First-principles data

* S (Cmmm): r2SCAN DOS within ~0.2 eV of E_F 0.438 states/eV per atom, average Fermi velocity 15.24 10⁵ m/s
* InSb, (110) film, about 9 Å thick: PBEsol unit-cell parameter a 4.594 Å, cell parameter along the b axis 6.497 Å, average distance from each atom to its closest neighbor 2.811 Å, thickness d from the bottommost to the topmost atom 7.588 Å
* (110)-oriented zincblende zinc oxide surface, 11.3 Å film: LDA (remark: doubtful: it includes the strain energy of another functional's geometry) E_surf 1.17 J m-2
* FeSiAs (F-43m, No. 216), neutral As antisite on the Si site, 24-atom cell, from the pure elements: PBEsol defect formation energy 0.31 eV
* CsRbMg2Cl6 (P-6m2): PBE V/N 29.2 Å³/atom
* Fe2PdCo3Ni3 (P31m): PET-OMat-S (machine-learned potential) V/N 11.2 Å³/atom
* indium (In) (Im-3m, No. 229), (110) slab, 21.5 Å film: PBEsol+SOC DOS within ~0.2 eV of E_F 0.454 states/eV per atom
* Cs8N2BrCl (F-43m, No. 216): r2SCAN V/N 66.8 Å³/atom
* tungsten diarsenide (WAs2) (C2/m, No. 12), (100) slab, 16.0 Å film: PBE average distance from each atom to its closest neighbor 2.573 Å, film thickness t from the outermost nuclear positions 14.41 Å, shortest nearest-neighbor distance 2.472 Å
* WReO6 (Fm-3m, No. 225), Nb dopant on a W site, 1 in 4: r2SCAN (remark: doubtful) substitution energy -1.18 eV
* Si3Ge7 (R3m, No. 160), neutral Ge antisite on the Si site (site 3 of 3), 40-atom cell, Si-rich: PBEsol (remark: doubtful) defect formation energy -0.08 eV
* VSiC2 (P3m1), (11-20) surface, 7.8 Å film: MACE-MPA-0 (machine-learned potential) E_surf 2.12 J m-2